Simulation summary

zinc-blende GaP in F-43m, Ru on Ga's site, in its lowest form at each charge
functional: HSE06
remark: not checked against measurements
isotropic principal value of the elastic dipole (positive if it expands the crystal) (charge +1, Fermi level at the valence band top): -1.9 eV